Calculated properties

SOGGA gives Ti2AgAuZn4 (P4/mmm) (remark: doubtful: it includes the strain energy of another functional's geometry) a TiAuZn₂–TiAgZn₂ mixing energy (P4/mmm endmembers as reference) of 5.441 meV per atom.

DFT-PBEsol predicts that MgHfPt₂Bi₂ (I-42d) has a frequency of the lowest Γ-point optical mode (negative values denote imaginary frequencies) of 62.38 cm-1.

DFT-HSE06 predicts that YCo₄Sn₂Ge₄ (001) (I-42m) (12.5 Å thick film) has a calculated band-gap energy of 0.0 eV.

DFT-r2SCAN gives substitutional Sr on the Ba site (SrBa) in BaGa₄ (I4/mmm) (1 out of 5) a DOS within ~0.4 eV of EF of 0.238 states/eV per atom.

DFT-PBEsol predicts that PbSnSe₂ (001) (Cmmm) (15.1 Å thick film) has a surface energy per unit area of 0.2 J m⁻².

DFT-r2SCAN predicts that substitutional Re on the In site (ReIn) in zinc-blende InN (1 out of 16) (remark: doubtful) has a substitution energy E_sub of 2.1 eV.

DFT-PBEsol gives Sc₂NiPtSe₇ (Imma) a volume of 21 Å³/atom.

DFT-PBEsol gives substitutional Pt on the Au site (PtAu) (site 4 of 7) in Au₁₃Cu₃ (Amm2) (1 out of 26) a substitution energy E_sub of 0.1 eV.